Calculated properties

Calculations on NH2NH adsorbed on Ru(0001) precovered with 1.3 dmbd per nm² (1.59 nm² cell, dmbd: 2,3-dimethylbutadiene) with r2SCAN+rVV10//rev-vdW-DF2 (remark: the same calculation in rev-vdW-DF2 missed its lab check on clean surfaces; the clean surface's cell may differ in width) yield a shift in adsorption energy vs. the clean surface (positive if weaker) of 0.28 eV.

Calculations on the reaction PH3 → PH2* + H* (with the H going to the surface's N, opening one of the surface's Si-N bonds) on amorphous Si3N4 with 4.3 NH2 and 4.3 NH per nm² (1.16 nm² cell) with rev-vdW-DF2//r2SCAN+rVV10 (remark: r2SCAN+rVV10 missed its lab check on barriers; an unconfirmed saddle; its edge-sharing tetrahedra may be unusually reactive; one patch of a glass that a learned potential made; the saddle may be that of another motion; the slab has a lower form) yield a transition-state energy relative to the adsorbed state of 1.03 eV and a ΔE‡ relative to the separated reactants of 0.72 eV.

With DD-PBE0, we obtain for N_O in a-InGaZnO₄ (cooling rate 3 K/ps) (first shell of the O site before the defect is introduced: Ga at 1.82 Å, Zn at 1.91 Å, In at 2.07 Å) (remark: a learned potential made the glass; not checked against measurements, and a related check on crystals missed; a single hole may be bound too weakly; one site in one model) an effective correlation energy U_eff of 0.74 eV.

With HISS, we obtain for near-interface H interstitial in SiO₂/Si(110) (5.2 Å into the amorphous SiO2 from interface 2, bonded to 1 O at charge +1, bonded to 1 Si at charge -1, Fermi level at the VBM of Si, against H2 molecules) (remark: one site in one model; a lower state of another sort isn't counted; not checked against measurements) a defect formation energy in charge state 0 of 2.36 eV.

With rev-vdW-DF2, we obtain for acetone adsorbed on W(110), with half a layer of O in threefold hollows (2×1) (coverage 0.88 × 10¹⁴ cm⁻², molecular state) a minimum O-W distance between adsorbate O and surface W of 2.18 angstrom.

Calculations on a pair made of an arsenic substitutional on silicon and a boron substitutional on silicon in alpha-quartz silica in P3₂21 (ground-state configuration in each charge state) with DFT-r2SCAN (remark: the supercell may bias an open shell's anisotropy; not checked against measurements) yield a lowest eigenvalue of the elastic dipole tensor in charge state +1, with the Fermi level at the VBM (positive for lattice expansion) of -5.7 eV, a middle of the three eigenvalues of the elastic dipole P, charge state q = +1, Fermi level pinned at the VBM, P > 0 for expansion of -3.9 eV and an elastic dipole tensor, max. principal value (q = +1, EF at VBM, > 0 for expansion) of -3.3 eV.

With scalar-relativistic PBE0, we obtain for an isolated pair of neutral Fe and Os atoms (lowest electronic state found, relative to the separate atoms) (remark: not checked against measurements) an interaction energy ΔE_int at 0.7 Å of 706.3 eV, an interaction energy ΔE_int at 0.8 Å of 393.3 eV and an interaction energy ΔE_int at 0.9 Å of 225.9 eV.

With CCSD(T)//ωB97X-D3(BJ), we obtain for the reaction SiHFI(g) → SiFI(g) + H(g) (remark: not checked against measurements) a bond cleavage energy at 0 K of 1.94 eV.

Calculations on Ga/Sb co-substituted anatase TiO₂ with 1 Ga and 1 Sb on the Ti sublattice per 8 f.u. (space group P4̄2m, lowest-energy configuration sampled, fully relaxed at zero pressure, a ≤ b in the parent anatase frame) with DFT (LDA) (remark: the same calculation in r2SCAN+rVV10 missed its lab check) yield an ω_soft (E ∥ a) of 257 1/cm, a soft-mode frequency along the b axis of 257 1/cm, a soft TO mode frequency for E ∥ c of 317 1/cm, a relative contribution of the soft mode to the lattice dielectric constant along a of 0.47, a fractional soft-mode contribution to ε_ion along b of 0.47 and a proportion of the ionic dielectric response along c arising from the soft phonon of 0.29.

Calculations on the etch step *ZrF4 + HF(g) → *ZrF4-F + H (on 1 O) (HF splitting its H-F bond) on fluorinated monoclinic ZrO2(-111), with 18.0 F per nm² (at a site with one Zr that starts bonded to O at 1.97, O at 1.99, O at 2.24, F at 2.02, F at 2.07, F at 2.16 and F at 2.36 Å, 1.33 nm² cell) with HSE06-D3(BJ)//r2SCAN+rVV10 (remark: not checked against measurements; the product is barely a minimum; the surface is metastable, as it has a lower form) yield a reverse activation barrier of 0.03 eV.

Calculations on the reaction C2F3O2* → C2F3O* + O* at a full inhibitor layer of CF3COOH (bound by CF3COOH → C2O2F3* + ½ H2; 6.1 per nm²) on clean Cu(111) surface (supercell area of 1.48 nm²) with rev-vdW-DF2//r2SCAN+rVV10 (remark: r2SCAN+rVV10 missed its lab check on layers' densities and losses; other bonds change too; the products may lie far above their lowest places) yield a heat of reaction at the DFT energy level (ΔE), to adsorbed products of 1.94 eV.

Calculations on the reaction Al* + 3 F* + 3 Si(CH3)3(OCH3)(g) → Al vacancy + Al(OCH3)3(g) + 3 SiF(CH3)3(g) at a top Al atom (originally bonded to 2 O and 2 F) on amorphous Al₂O₃ (7.2 F nm⁻²) (cell area 1.11 nm²) with ωB97M-V//r2SCAN+rVV10 (remark: r2SCAN+rVV10 missed its lab check on which materials etch; one patch of a glass that a learned potential made; the surface is metastable, as it has a lower form) yield an energy of the overall reaction per atom removed of 3.11 eV.

With ωB97X-D3(BJ), we obtain for gaseous Bi(vinyl)3⁻ (doublet, anion of: trivinylbismuth) (remark: the ion is at best metastable) a Hirshfeld atomic charge of Bi of 0.10 e, a least positive Hirshfeld charge on one vinyl ligand of -0.41 e, a most positive Hirshfeld charge on one vinyl ligand of -0.31 e, a Hirshfeld spin density on Bi of 0.47, a lowest Hirshfeld spin population on one vinyl ligand of 0.09 and a highest Hirshfeld spin population on one vinyl ligand of 0.23.

With optB88-vdW//rev-vdW-DF2, we obtain for CNH* → NH* + C* on Si-terminated TaSi₂(101̄2) (remark: the same calculation in rev-vdW-DF2 missed its lab check; the barrier may be far too high, as the path may not begin at the reactant's lowest pose) an activation energy from the adsorbed reactant of 1.12 eV.

With RPBE//r2SCAN+rVV10, we obtain for the removal of one surface atom as HfF4(g) on initially clean monoclinic HfO₂(1̄11) with 3.1 O per nm² each replaced by 2 F (cell area 1.31 nm²) (remark: not checked against measurements; an upper bound) a removal energy at the easiest site found, with any ligands taken from the surface of 3.22 eV.

Calculations on cubic YMgCu₄ in F4̄3m (single-crystalline, specularity parameter p = 0, average over crystal orientations) with r2SCAN + SOC + a Boltzmann size-effect model (remark: not checked against measurements; its bulk resistivity comes from a calculation that missed its lab check) yield a resistivity of a 5 nm wide square wire at 295 K of 40.2 μΩ cm, a resistivity of a 10 nm wide square wire at 295 K of 26.5 μΩ cm, a resistivity of a 20 nm wide square wire at 295 K of 19.6 μΩ cm and a resistivity of a 50 nm wide square wire at 295 K of 15.7 μΩ cm.